Relaxed structures from a DFT study of HfCp2(NH) adsorbed on Hf/N-terminated HfN(100)

They can include metastable forms and reference structures, such as a clean host or a free molecule. Learned potentials proposed many of the starting structures, and made any amorphous part.

A slab (C10H11Hf61N61), relaxed in rev-vdW-DF2 with the first 60 atoms held:
143
Lattice="13.205 0 0 -6.2141 11.6514 0 0 0 27.5" pbc="T T F"
N 0.01 0 6
Hf 8.166 0.388 6
N 3.117 0.777 6
Hf 11.273 1.165 6
N 6.224 1.554 6
Hf 1.175 1.942 6
N 9.331 2.33 6
Hf 4.282 2.719 6
N -0.767 3.107 6
Hf 7.389 3.495 6
N 2.34 3.884 6
Hf 10.496 4.272 6
N 5.447 4.661 6
Hf 0.398 5.049 6
N 8.554 5.437 6
Hf 3.505 5.826 6
N -1.544 6.214 6
Hf 6.613 6.603 6
N 1.563 6.991 6
Hf -3.485 7.379 6
N 4.671 7.768 6
Hf -0.378 8.156 6
N 7.778 8.544 6
Hf 2.729 8.933 6
N -2.32 9.321 6
Hf 5.836 9.71 6
N 0.787 10.098 6
Hf -4.262 10.486 6
N 3.894 10.875 6
Hf -1.155 11.263 6
Hf 0.01 0 8.265
N 8.166 0.388 8.265
Hf 3.117 0.777 8.265
N 11.273 1.165 8.265
Hf 6.224 1.554 8.265
N 1.175 1.942 8.265
Hf 9.331 2.33 8.265
N 4.282 2.719 8.265
Hf -0.767 3.107 8.265
N 7.389 3.495 8.265
Hf 2.34 3.884 8.265
N 10.496 4.272 8.265
Hf 5.447 4.661 8.265
N 0.398 5.049 8.265
Hf 8.554 5.437 8.265
N 3.505 5.826 8.265
Hf -1.544 6.214 8.265
N 6.613 6.603 8.265
Hf 1.563 6.991 8.265
N -3.485 7.379 8.265
Hf 4.671 7.768 8.265
N -0.378 8.156 8.265
Hf 7.778 8.544 8.265
N 2.729 8.933 8.265
Hf -2.32 9.321 8.265
N 5.836 9.71 8.265
Hf 0.787 10.098 8.265
N -4.262 10.486 8.265
Hf 3.894 10.875 8.265
N -1.155 11.263 8.265
Hf 8.163 0.389 10.523
Hf 11.265 1.163 10.522
Hf 1.179 1.939 10.524
Hf 4.284 2.716 10.523
Hf 7.394 3.504 10.535
Hf 10.491 4.287 10.527
Hf 0.385 5.055 10.536
Hf 3.507 5.817 10.522
Hf 6.627 6.605 10.528
Hf -0.409 8.155 10.519
Hf 2.724 8.935 10.524
Hf 5.847 9.7 10.536
Hf -4.248 10.459 10.52
Hf -1.171 11.237 10.528
N 3.116 0.765 10.573
N 6.218 1.543 10.576
N 9.33 2.336 10.564
N -0.772 3.105 10.558
N 2.336 3.883 10.567
N 5.453 4.662 10.565
N 8.562 5.45 10.617
N -1.548 6.217 10.555
N 1.555 6.993 10.568
N 4.671 7.763 10.557
N 7.782 8.542 10.554
N -2.317 9.326 10.573
N 0.777 10.092 10.573
N 3.895 10.87 10.567
N -6.199 11.645 10.568
Hf -3.477 7.394 10.662
Hf 0.002 0.014 12.702
Hf 3.11 0.785 12.713
Hf 6.228 1.56 12.717
Hf 9.33 2.312 12.713
Hf -0.767 3.086 12.7
Hf 2.339 3.877 12.718
Hf 5.431 4.652 12.714
Hf 1.579 6.99 12.703
Hf 4.651 7.756 12.7
Hf 0.797 10.096 12.713
Hf 3.888 10.871 12.717
N 10.501 4.244 12.809
N 0.412 5.034 12.829
Hf 8.531 5.401 12.817
Hf -1.518 6.189 12.765
N 6.584 6.593 12.815
N -0.349 8.151 12.784
Hf 7.742 8.554 12.763
N 5.815 9.716 12.826
N -4.28 10.508 12.787
N -1.149 11.274 12.81
N 8.159 0.383 12.855
N 11.269 1.159 12.856
N 1.173 1.935 12.859
N 4.281 2.71 12.855
N 7.384 3.486 12.871
N 3.501 5.819 12.857
N 2.723 8.928 12.859
N -3.493 7.369 13.019
Hf -2.317 9.322 13.04
H -0.604 5.62 14.721
H 6.763 9.065 14.696
N -2.386 9.191 15.043
H 10.378 4.188 15.348
Hf -3.473 7.409 15.338
C -1.419 5.949 15.389
C 7.46 8.551 15.379
H 6.594 6.471 15.469
H -2.061 9.748 15.836
C -2.478 5.083 15.853
C 7.225 7.233 15.919
H -4.629 10.301 16.204
C 8.235 9.277 16.33
C -1.184 6.926 16.406
H -0.441 7.716 16.352
C -2.889 5.561 17.108
C 7.878 7.17 17.161
C -2.093 6.701 17.448
C 8.515 8.428 17.409
H 9.55 5.107 17.728
H 7.861 6.323 17.837
H -4.109 8.69 18.289
H -2.173 7.286 18.36

A slab (C10H11Hf61N61), relaxed in rev-vdW-DF2 with the first 60 atoms held:
143
Lattice="13.205 0 0 -6.2141 11.6514 0 0 0 27.5" pbc="T T F"
N 0.01 0 6
Hf 8.166 0.388 6
N 3.117 0.777 6
Hf 11.273 1.165 6
N 6.224 1.554 6
Hf 1.175 1.942 6
N 9.331 2.33 6
Hf 4.282 2.719 6
N -0.767 3.107 6
Hf 7.389 3.495 6
N 2.34 3.884 6
Hf 10.496 4.272 6
N 5.447 4.661 6
Hf 0.398 5.049 6
N 8.554 5.437 6
Hf 3.505 5.826 6
N -1.544 6.214 6
Hf 6.613 6.603 6
N 1.563 6.991 6
Hf -3.485 7.379 6
N 4.671 7.768 6
Hf -0.378 8.156 6
N 7.778 8.544 6
Hf 2.729 8.933 6
N -2.32 9.321 6
Hf 5.836 9.71 6
N 0.787 10.098 6
Hf -4.262 10.486 6
N 3.894 10.875 6
Hf -1.155 11.263 6
Hf 0.01 0 8.265
N 8.166 0.388 8.265
Hf 3.117 0.777 8.265
N 11.273 1.165 8.265
Hf 6.224 1.554 8.265
N 1.175 1.942 8.265
Hf 9.331 2.33 8.265
N 4.282 2.719 8.265
Hf -0.767 3.107 8.265
N 7.389 3.495 8.265
Hf 2.34 3.884 8.265
N 10.496 4.272 8.265
Hf 5.447 4.661 8.265
N 0.398 5.049 8.265
Hf 8.554 5.437 8.265
N 3.505 5.826 8.265
Hf -1.544 6.214 8.265
N 6.613 6.603 8.265
Hf 1.563 6.991 8.265
N -3.485 7.379 8.265
Hf 4.671 7.768 8.265
N -0.378 8.156 8.265
Hf 7.778 8.544 8.265
N 2.729 8.933 8.265
Hf -2.32 9.321 8.265
N 5.836 9.71 8.265
Hf 0.787 10.098 8.265
N -4.262 10.486 8.265
Hf 3.894 10.875 8.265
N -1.155 11.263 8.265
Hf 8.18 0.39 10.528
Hf 1.145 1.941 10.518
Hf 4.278 2.721 10.524
Hf 7.4 3.486 10.535
Hf 10.51 4.244 10.52
Hf 0.382 5.023 10.528
Hf 3.502 5.826 10.523
Hf 6.604 6.6 10.522
Hf -3.482 7.376 10.524
Hf -0.377 8.153 10.523
Hf 2.733 8.941 10.535
Hf 5.83 9.725 10.527
Hf -4.276 10.492 10.537
Hf -1.154 11.254 10.522
N 0.006 0.003 10.557
N 3.109 0.778 10.568
N 6.224 1.548 10.557
N 9.335 2.328 10.553
N -0.764 3.112 10.573
N 2.331 3.878 10.573
N 5.448 4.656 10.567
N 8.56 5.431 10.568
N -1.544 6.202 10.573
N 1.557 6.981 10.576
N 4.669 7.774 10.563
N 7.773 8.543 10.558
N -2.325 9.32 10.567
N 0.792 10.099 10.565
N 3.901 10.888 10.616
Hf 11.282 1.179 10.662
Hf 3.132 0.776 12.703
Hf 6.203 1.541 12.699
Hf 2.351 3.882 12.713
Hf 5.441 4.657 12.717
Hf 8.546 5.451 12.702
Hf -1.55 6.222 12.714
Hf 1.567 6.997 12.717
Hf 4.669 7.749 12.712
Hf 7.778 8.524 12.7
Hf -2.322 9.315 12.718
Hf 0.771 10.089 12.715
N 8.137 0.378 12.818
N 1.206 1.937 12.782
Hf 9.294 2.339 12.762
N 7.368 3.502 12.824
N 10.479 4.293 12.788
N 0.405 5.06 12.81
N 5.84 9.682 12.804
N -4.25 10.471 12.832
Hf 3.869 10.839 12.816
Hf -6.178 11.628 12.766
N 4.276 2.714 12.859
N 3.498 5.821 12.855
N 6.608 6.596 12.856
N -3.487 7.372 12.859
N -0.38 8.147 12.855
N 2.723 8.924 12.871
N -1.159 11.256 12.857
N 11.265 1.156 13.018
Hf -0.761 3.107 13.039
H 8.276 2.81 14.685
H -5.257 11.104 14.744
N -0.823 2.972 15.043
Hf 11.283 1.198 15.337
H 5.724 9.624 15.27
C 8.992 2.337 15.378
C 7.111 11.398 15.402
H 8.159 0.251 15.563
H -0.512 3.537 15.834
C 6.05 10.506 15.812
C 8.789 1.037 15.971
H 10.109 4.128 16.1
C 9.78 3.108 16.278
C 0.317 0.692 16.459
H 1.055 1.489 16.456
C 5.6 10.938 17.069
C 9.471 1.031 17.199
C 10.105 2.303 17.379
C 12.592 0.417 17.471
H 4.813 10.462 17.644
H 9.482 0.214 17.911
H 10.708 2.604 18.232
H 12.48 0.971 18.399

A slab (C10H11Hf61N61), relaxed in rev-vdW-DF2 with the first 60 atoms held:
143
Lattice="13.205 0 0 -6.2141 11.6514 0 0 0 27.5" pbc="T T F"
N 0.01 0 6
Hf 8.166 0.388 6
N 3.117 0.777 6
Hf 11.273 1.165 6
N 6.224 1.554 6
Hf 1.175 1.942 6
N 9.331 2.33 6
Hf 4.282 2.719 6
N -0.767 3.107 6
Hf 7.389 3.495 6
N 2.34 3.884 6
Hf 10.496 4.272 6
N 5.447 4.661 6
Hf 0.398 5.049 6
N 8.554 5.437 6
Hf 3.505 5.826 6
N -1.544 6.214 6
Hf 6.613 6.603 6
N 1.563 6.991 6
Hf -3.485 7.379 6
N 4.671 7.768 6
Hf -0.378 8.156 6
N 7.778 8.544 6
Hf 2.729 8.933 6
N -2.32 9.321 6
Hf 5.836 9.71 6
N 0.787 10.098 6
Hf -4.262 10.486 6
N 3.894 10.875 6
Hf -1.155 11.263 6
Hf 0.01 0 8.265
N 8.166 0.388 8.265
Hf 3.117 0.777 8.265
N 11.273 1.165 8.265
Hf 6.224 1.554 8.265
N 1.175 1.942 8.265
Hf 9.331 2.33 8.265
N 4.282 2.719 8.265
Hf -0.767 3.107 8.265
N 7.389 3.495 8.265
Hf 2.34 3.884 8.265
N 10.496 4.272 8.265
Hf 5.447 4.661 8.265
N 0.398 5.049 8.265
Hf 8.554 5.437 8.265
N 3.505 5.826 8.265
Hf -1.544 6.214 8.265
N 6.613 6.603 8.265
Hf 1.563 6.991 8.265
N -3.485 7.379 8.265
Hf 4.671 7.768 8.265
N -0.378 8.156 8.265
Hf 7.778 8.544 8.265
N 2.729 8.933 8.265
Hf -2.32 9.321 8.265
N 5.836 9.71 8.265
Hf 0.787 10.098 8.265
N -4.262 10.486 8.265
Hf 3.894 10.875 8.265
N -1.155 11.263 8.265
Hf 8.181 0.391 10.528
Hf 1.145 1.941 10.519
Hf 4.278 2.721 10.524
Hf 7.4 3.486 10.536
Hf 10.51 4.245 10.519
Hf 0.383 5.023 10.528
Hf 3.503 5.826 10.523
Hf 6.604 6.6 10.522
Hf -3.481 7.376 10.524
Hf -0.377 8.154 10.523
Hf 2.734 8.941 10.535
Hf 5.83 9.724 10.527
Hf -4.276 10.492 10.536
Hf -1.153 11.255 10.522
N 0.006 0.003 10.555
N 3.109 0.778 10.568
N 6.225 1.548 10.557
N 9.336 2.328 10.554
N -0.764 3.112 10.573
N 2.33 3.878 10.573
N 5.448 4.656 10.567
N 8.56 5.431 10.568
N -1.544 6.202 10.573
N 1.557 6.981 10.576
N 4.669 7.774 10.564
N 7.773 8.543 10.558
N -2.325 9.32 10.567
N 0.793 10.099 10.565
N 3.901 10.887 10.617
Hf 11.282 1.179 10.662
Hf 3.133 0.776 12.703
Hf 6.205 1.542 12.7
Hf 2.351 3.882 12.713
Hf 5.442 4.657 12.717
Hf 8.547 5.451 12.702
Hf -1.55 6.222 12.713
Hf 1.567 6.997 12.717
Hf 4.67 7.749 12.713
Hf 7.777 8.523 12.7
Hf -2.321 9.314 12.718
Hf 0.771 10.089 12.714
N 8.138 0.379 12.814
N 1.204 1.937 12.784
Hf 9.296 2.34 12.763
N 7.369 3.501 12.826
N 10.479 4.295 12.786
N 0.405 5.06 12.81
N 5.841 9.681 12.81
N -4.248 10.471 12.829
Hf 3.871 10.838 12.817
Hf -6.178 11.626 12.764
N 4.277 2.714 12.859
N 3.498 5.821 12.855
N 6.608 6.596 12.856
N -3.487 7.372 12.859
N -0.38 8.147 12.855
N 2.723 8.923 12.871
N -1.159 11.256 12.857
N 11.266 1.155 13.019
Hf -0.764 3.109 13.04
H 8.324 2.852 14.7
H -5.262 11.051 14.715
N -0.836 2.979 15.043
Hf 11.288 1.193 15.337
H 8.151 0.25 15.447
C 9.019 2.33 15.38
H 5.724 9.625 15.366
C -6.071 11.386 15.386
H -0.51 3.534 15.836
C 8.78 1.007 15.907
C 6.076 10.524 15.863
H 10.13 4.072 16.229
H 1.125 1.51 16.327
C 9.788 3.047 16.343
C 0.383 0.719 16.393
C 5.673 11.012 17.116
C 9.424 0.932 17.152
C 12.684 0.504 17.442
C 10.059 2.189 17.417
H 4.912 10.564 17.746
H 9.403 0.079 17.82
H 12.611 1.098 18.349
H 10.635 2.442 18.304

A slab (C10H11Hf61N61), relaxed in rev-vdW-DF2 with the first 60 atoms held:
143
Lattice="13.205 0 0 -6.2141 11.6514 0 0 0 27.5" pbc="T T F"
N 0.01 0 6
Hf 8.166 0.388 6
N 3.117 0.777 6
Hf 11.273 1.165 6
N 6.224 1.554 6
Hf 1.175 1.942 6
N 9.331 2.33 6
Hf 4.282 2.719 6
N -0.767 3.107 6
Hf 7.389 3.495 6
N 2.34 3.884 6
Hf 10.496 4.272 6
N 5.447 4.661 6
Hf 0.398 5.049 6
N 8.554 5.437 6
Hf 3.505 5.826 6
N -1.544 6.214 6
Hf 6.613 6.603 6
N 1.563 6.991 6
Hf -3.485 7.379 6
N 4.671 7.768 6
Hf -0.378 8.156 6
N 7.778 8.544 6
Hf 2.729 8.933 6
N -2.32 9.321 6
Hf 5.836 9.71 6
N 0.787 10.098 6
Hf -4.262 10.486 6
N 3.894 10.875 6
Hf -1.155 11.263 6
Hf 0.01 0 8.265
N 8.166 0.388 8.265
Hf 3.117 0.777 8.265
N 11.273 1.165 8.265
Hf 6.224 1.554 8.265
N 1.175 1.942 8.265
Hf 9.331 2.33 8.265
N 4.282 2.719 8.265
Hf -0.767 3.107 8.265
N 7.389 3.495 8.265
Hf 2.34 3.884 8.265
N 10.496 4.272 8.265
Hf 5.447 4.661 8.265
N 0.398 5.049 8.265
Hf 8.554 5.437 8.265
N 3.505 5.826 8.265
Hf -1.544 6.214 8.265
N 6.613 6.603 8.265
Hf 1.563 6.991 8.265
N -3.485 7.379 8.265
Hf 4.671 7.768 8.265
N -0.378 8.156 8.265
Hf 7.778 8.544 8.265
N 2.729 8.933 8.265
Hf -2.32 9.321 8.265
N 5.836 9.71 8.265
Hf 0.787 10.098 8.265
N -4.262 10.486 8.265
Hf 3.894 10.875 8.265
N -1.155 11.263 8.265
Hf 8.166 0.354 10.523
Hf 11.267 1.147 10.533
Hf 1.179 1.94 10.521
Hf 4.282 2.716 10.524
Hf 7.392 3.497 10.527
Hf 10.495 4.273 10.52
Hf 0.411 5.064 10.534
Hf 3.506 5.843 10.529
Hf 6.607 6.606 10.534
Hf -3.487 7.376 10.527
Hf -0.349 8.172 10.521
Hf 5.822 9.702 10.53
Hf -4.26 10.488 10.524
Hf -1.13 11.248 10.523
N 3.129 0.769 10.571
N 6.231 1.545 10.576
N 9.328 2.318 10.569
N -0.766 3.107 10.573
N 2.344 3.889 10.557
N 5.444 4.663 10.567
N 8.555 5.437 10.555
N -1.534 6.223 10.57
N 1.568 6.998 10.552
N 4.66 7.774 10.616
N 7.775 8.546 10.568
N -2.31 9.319 10.576
N 0.78 10.102 10.573
N 3.89 10.867 10.55
N -6.206 11.647 10.557
Hf 2.714 8.941 10.672
Hf 3.115 0.778 12.713
Hf 6.226 1.562 12.715
Hf 9.328 2.351 12.705
Hf -0.759 3.104 12.715
Hf 2.354 3.864 12.701
Hf 5.458 4.647 12.715
Hf 8.553 5.438 12.713
Hf -1.563 6.207 12.706
Hf 7.794 8.542 12.717
Hf -2.328 9.316 12.715
Hf -6.177 11.648 12.701
N 8.172 0.415 12.787
N 11.288 1.182 12.822
N 10.5 4.27 12.847
N 0.392 5.03 12.828
N 3.515 5.798 12.809
Hf 1.555 6.962 12.766
Hf 4.711 7.747 12.816
N -0.402 8.137 12.783
N 5.867 9.715 12.82
Hf 3.92 10.896 12.762
N -1.166 11.27 12.811
N 1.18 1.94 12.852
N 4.288 2.71 12.858
N 7.396 3.491 12.861
N 6.622 6.597 12.874
N -3.478 7.375 12.861
N -4.252 10.486 12.859
N 2.744 8.926 13.025
Hf 0.782 10.096 13.041
H 10.794 0.147 14.688
H 1.006 6.045 14.734
N 0.901 10.009 15.045
H 3.653 5.805 15.309
Hf 2.704 8.957 15.335
C 1.588 6.707 15.398
C 4.182 11.037 15.38
H 5.908 9.595 15.536
C 2.937 6.428 15.834
H 0.36 10.357 15.837
C 4.987 9.986 15.957
H 8.574 0.43 16.137
C 3.135 11.337 16.297
C 0.947 7.453 16.438
H -0.081 7.804 16.411
C 3.106 7.032 17.09
C 4.406 9.65 17.191
C 3.25 10.471 17.394
C 1.877 7.662 17.465
H 4.012 6.987 17.685
H 4.794 8.921 17.893
H 2.588 10.445 18.256
H 1.696 8.209 18.386

A slab (C10H11Hf61N61), relaxed in rev-vdW-DF2 with the first 60 atoms held:
143
Lattice="13.205 0 0 -6.2141 11.6514 0 0 0 27.5" pbc="T T F"
N 0.01 0 6
Hf 8.166 0.388 6
N 3.117 0.777 6
Hf 11.273 1.165 6
N 6.224 1.554 6
Hf 1.175 1.942 6
N 9.331 2.33 6
Hf 4.282 2.719 6
N -0.767 3.107 6
Hf 7.389 3.495 6
N 2.34 3.884 6
Hf 10.496 4.272 6
N 5.447 4.661 6
Hf 0.398 5.049 6
N 8.554 5.437 6
Hf 3.505 5.826 6
N -1.544 6.214 6
Hf 6.613 6.603 6
N 1.563 6.991 6
Hf -3.485 7.379 6
N 4.671 7.768 6
Hf -0.378 8.156 6
N 7.778 8.544 6
Hf 2.729 8.933 6
N -2.32 9.321 6
Hf 5.836 9.71 6
N 0.787 10.098 6
Hf -4.262 10.486 6
N 3.894 10.875 6
Hf -1.155 11.263 6
Hf 0.01 0 8.265
N 8.166 0.388 8.265
Hf 3.117 0.777 8.265
N 11.273 1.165 8.265
Hf 6.224 1.554 8.265
N 1.175 1.942 8.265
Hf 9.331 2.33 8.265
N 4.282 2.719 8.265
Hf -0.767 3.107 8.265
N 7.389 3.495 8.265
Hf 2.34 3.884 8.265
N 10.496 4.272 8.265
Hf 5.447 4.661 8.265
N 0.398 5.049 8.265
Hf 8.554 5.437 8.265
N 3.505 5.826 8.265
Hf -1.544 6.214 8.265
N 6.613 6.603 8.265
Hf 1.563 6.991 8.265
N -3.485 7.379 8.265
Hf 4.671 7.768 8.265
N -0.378 8.156 8.265
Hf 7.778 8.544 8.265
N 2.729 8.933 8.265
Hf -2.32 9.321 8.265
N 5.836 9.71 8.265
Hf 0.787 10.098 8.265
N -4.262 10.486 8.265
Hf 3.894 10.875 8.265
N -1.155 11.263 8.265
Hf 8.169 0.394 10.536
Hf 11.28 1.172 10.517
Hf 1.167 1.945 10.481
Hf 4.275 2.716 10.531
Hf 7.391 3.496 10.524
Hf 0.378 5.038 10.516
Hf 3.503 5.817 10.532
Hf -3.475 7.368 10.52
Hf -0.392 8.132 10.531
Hf 2.731 8.93 10.523
Hf 5.838 9.708 10.532
Hf -4.265 10.488 10.532
Hf -1.153 11.262 10.525
N 0.008 0.001 10.602
N 3.115 0.774 10.577
N 6.221 1.557 10.562
N 9.344 2.338 10.591
N -0.77 3.107 10.571
N 2.329 3.882 10.608
Hf 10.517 4.283 10.627
N 5.444 4.652 10.567
N 8.569 5.433 10.585
N -1.54 6.223 10.572
Hf 6.617 6.596 10.55
N 1.558 6.978 10.575
N 4.667 7.765 10.557
N 7.784 8.543 10.58
N -2.324 9.316 10.574
N 0.785 10.087 10.574
N 3.9 10.88 10.57
N 1.208 1.911 12.631
Hf 3.108 0.777 12.739
Hf 6.209 1.543 12.708
Hf 5.426 4.658 12.716
N 0.411 5.065 12.729
Hf 8.501 5.453 12.748
Hf 1.581 6.996 12.713
Hf 4.675 7.756 12.717
Hf 7.764 8.552 12.723
Hf -2.319 9.332 12.715
Hf 0.788 10.103 12.716
Hf 3.896 10.848 12.714
Hf 0.027 0.022 12.799
N 11.26 1.134 12.765
Hf 9.317 2.285 12.771
N 4.282 2.711 12.846
N 7.377 3.484 12.816
Hf 2.322 3.844 12.809
N -3.494 7.394 12.789
N -0.366 8.172 12.827
N 8.164 0.381 12.873
Hf -0.703 3.048 12.861
N 10.507 4.27 12.893
N 3.488 5.813 12.869
N 6.606 6.598 12.896
N 2.729 8.924 12.854
N 5.832 9.714 12.868
N -4.259 10.475 12.851
N -1.157 11.256 12.864
Hf -1.518 6.224 12.964
Hf 10.793 4.18 15.09
N -1.605 6.017 15.068
H 8.167 2.185 15.215
C -0.316 2.891 15.202
C 1.085 3.403 15.209
C -0.13 1.418 15.269
H 7.601 4.838 15.281
C 1.98 2.325 15.429
H 1.303 4.452 15.426
H 12.251 0.727 15.469
C 1.242 1.116 15.46
H 3.049 2.422 15.628
H 1.649 0.127 15.674
C 8.715 2.942 15.783
C 8.419 4.35 15.815
H -1.502 6.737 15.785
H -0.871 3.327 16.148
C 9.678 2.683 16.793
C 9.208 4.933 16.853
H 10.116 1.712 17.016
H 9.21 5.984 17.128
C 9.981 3.909 17.456
H 10.678 4.033 18.28
